With r2SCAN-D4//ωB97X-D3(BJ), we obtain for the gas-phase dissociation Ni(MeCp)(OH) → Ni(MeCp) + OH (remark: not checked against measurements) a BDE(0 K) of 4.42 eV.
With B2GP-PLYP-D3(BJ)//ωB97X-D3(BJ), we obtain for the NiCl + NH₂ dissociation channel of the isolated NiCl(NH₂) molecule (remark: not checked against measurements; spin-contaminated; an electronic state is unsure) a BDE(0 K) of 3.61 eV.
Calculations on the gas-phase dissociation SiF3(dmae) → SiF2(dmae) + F (dmae: 2-dimethylaminoethoxo) with ωB97M-V//ωB97X-D3(BJ) (remark: not checked against measurements) yield a BDE(0 K) of 6.89 eV.
With r2SCAN-D4//ωB97X-D3(BJ), we obtain for gas-phase AlFBr₂ fragmenting into AlFBr and atomic bromine (remark: not checked against measurements) a BDE(0 K) of 4.18 eV.